DFT results

Crystal, Space group, Case, Method, Remark, Result
YMgScSe4, Imma, "(011) surface, ending in half a plane of Y over Mg", r2SCAN+rVV10, -, calculated forbidden gap width at the crystal surface 1.19 eV
monoclinic ZrO2, P21/c, C on O's site next to Ca on Zr's site, r2SCAN, the host may rearrange around C_O–Ca_Zr(+2), metastable E(2+/3+) - E_VBM 1.33 eV